[r²SCAN] amorphous multicomponent oxide with In, Ga and Zn cations in a mole ratio of 2:3:1, In atom (bonded to 6 O; 3.52 Å from the defect) at an O vacancy (charge +2; the missing O was bonded to 1 In and 2 Ga; nearest metals Ga at 2.3 Å, Ga at 2.4 Å, In at 2.6 Å, Zn at 2.8 Å and Ga at 3.1 Å) (remark: such values missed their lab check, which had only other elements; a learned potential made the glass; includes a lasting rearrangement of the glass): quadrupole coupling constant C_Q of ¹¹⁵In = 141 MHz, electric-field-gradient (EFG) asymmetry η = 0.73
[LAK on r²SCAN geometries] amorphous In-Ga-O with In:Ga = 3:1, In atom (bonded to 6 O; 3.94 Å from the defect) at an O vacancy (charge 0; the missing O was bonded to 3 In and 1 Ga; nearest metals In at 1.5 Å, In at 2.4 Å, Ga at 2.5 Å, In at 2.6 Å and In at 2.8 Å) (remark: such values missed their lab check, which had only other elements; a learned potential made the glass; it may ionize in a larger cell; includes a lasting rearrangement of the glass): quadrupole coupling constant C_Q of ¹¹⁵In = 171 MHz